Calculated properties

compound; space group; functional; D(EF) [per eV per atom]
PSb2Y5; No. 62; r²SCAN+rVV10; 0.52